DFT results

formula  symmetry  method  bulk modulus [GPa]
La₃Pt₂Au₄  P6̄2m, No. 189  r²SCAN  97
CaAuSb  F4̄3m, No. 216  r2SCAN+rVV10  68